{"formula": "In4Au3SnBi", "sg": "P3m1", "case": "indium-site lead (Pb_In) (site 2 of 4), on 1 of 16 sublattice sites", "xc": "HISS", "average DOS within approximately ±0.4 eV of the Fermi level [states/eV per atom]": 0.294}
{"formula": "Ga2GeSe", "sg": "I-42d", "case": "(110) slab, 4.0 Å thin film", "xc": "HSE06", "nearest-neighbor distance averaged over all atoms [Å]": 2.434, "slab thickness between the outermost nuclei [Å]": 3.100, "minimum interatomic distance [Å]": 2.424}